{"formula": "H2 adsorbed on bare MgO(100)", "case": "coverage 0.71 per nm², intact", "xc": "r²SCAN+rVV10", "min. nonbonded d(H···Mg), H in adsorbate, Mg in surface [angstrom]": 2.50, "largest Δd(H-H) on adsorption [angstrom]": 0.005}